Calculated properties

Q: What does r2SCAN meta-GGA give for an excess Ag atom in non-crystalline Si<sub>3</sub>N<sub>4</sub> (total cell charge +2, mean over cells of the lowest-energy site) (remark: this method missed its lab check; a learned potential made the glass; charge or spin leaves the guest in some cells; the guest binds to a flaw of the glass in some cells)?
A: The minimum interatomic distance to Ag is 2.23 Å.